At the rev-vdW-DF2 level, splitting of Ru(C2H5)(CO)2* into co-products Ru(CO)2* and C2H5* on the (10-15) face of ruthenium shows a Ru-C distance in the transition state (breaking bond) of 2.65 Å, a magnitude of the transition state's imaginary frequency (rigid slab) of 49 cm-1, a net Bader charge on the adsorbate in the transition state of -0.57 e and a zero-point correction to the forward barrier of 0.01 eV.